Simulation summary

Task: estimate the r²SCAN result for the (210) surface of SnB4O7 (Pmn21).
Answer: surface energy 0.75 J/m2

Q: What does r2SCAN+rVV10 give for Co3Pd5 (Cmmm)?
A: The shear modulus is 76 GPa and the Young's modulus is 202 GPa.